Formula, Symmetry, Case, Theory, Remark, Result, experiment
Ba2 Hf1 Se4, #11, "substitutional Ta on the Hf site, 1 in 4", PBEsol, "doubtful: the moment doesn't fit the electron count, so bands are partly filled on this k-mesh", total spin moment per cell 0.667 μ_B; largest on-site spin moment 0.253 μ_B, -
Pt3In2, P63/mmc, "Co substituting for Pt, 1 in 24", PBEsol, -, density of states N(E) averaged over approximately E_F ± 0.4 eV 0.310 states/eV per atom; spin polarisation near the Fermi level -25.04 %; total spin moment per cell 0.803 μ_B; largest on-site spin moment 1.081 μ_B, -
Ag1 Ge1 Rh1 S4, #74, "neutral S antisite on the Ge site, 28-atom cell, from the pure elements", r2SCAN+rVV10, -, defect formation enthalpy ΔH_f 2.81 eV, -
Cu2 Mg4 Ni1, #166, "neutral Mg antisite on the Ni site, 28-atom cell, from the pure elements", HSE06, doubtful: it includes the strain energy of another functional's geometry, defect formation enthalpy ΔH_f 0.79 eV, -
Ba2 Ga1 Pt1, #160, "(11-20)-oriented surface, 4.5 Å film", r2SCAN+D3(BJ)-ATM, -, surface formation energy 0.52 J m⁻², -
Mg6 Pd5 Sn1, #71, -, HISS, -, density of states N(E) averaged over approximately E_F ± 0.4 eV 0.257 states/eV per atom, -
Cs2 S1 Se1 Te1, #9, -, PBEsol, -, direction-averaged hole mass m_h (harmonic mean) 2.124 m₀; formation energy referenced to the Cmc21 phases of Cs2SeS2 and Cs2SeTe2 17.74 meV/atom, -
Ag1 La2 Si1, #11, "neutral Si self-interstitial, 32-atom cell, from the pure elements", TM, doubtful: it includes the strain energy of another functional's geometry, defect formation enthalpy ΔH_f -0.51 eV, -
BaSrAgSbO6, I-4, -, PBEsol, -, direction-averaged hole mass m_h (harmonic mean) 1.708 m₀; Voigt–Reuss–Hill shear modulus 36.97 GPa; E_VRH 100.3 GPa; ω_max(Γ) of the simulation cell 659.6 1/cm; VRH Poisson's ratio 0.356; polycrystalline longitudinal elastic wave velocity v_l 5.013 km s⁻¹, -
Cs2 H1 Sb1 Zn1, #11, -, PBEsol, -, density ρ 4.391 g/cm3; average nearest-neighbor distance 2.489 Å; cell parameter a 7.661 Å; b 4.486 Å; c-axis lattice parameter 10.60 Å; β angle of the conventional unit cell 109.5 °, -
Ga1 Pt6 Y1, #123, "neutral Pt vacancy (next to 8 Pt and 4 Y), 32-atom cell", PBEsol, -, density of states N(E) averaged over approximately E_F ± 0.4 eV 0.596 states/eV per atom, -
α-cristobalite silica, -, "(101)-oriented surface, 12.3 Å film", HISS, -, E_vac − E_CBM 1.83 eV, SiO2 (phase not stated): electron affinity 0.9 eV